Calculated properties

With r2SCAN+rVV10, we obtain for a Cl atom (bonded to Ga, and to Ti of the surface) of intact adsorbed GaCl3 on pristine TiN(100) (coverage = 0.86/nm2) (remark: partly dissociated, with a bond stretched by over 18%; at best metastable, as a reacted form is lower) a r(Cl-Ga) of 2.54 Å, an adsorbate–surface Cl–Ti bond length of 2.45 Å and a z − z(top heavy atom of the adsorbate-free surface) of 2.5 Å.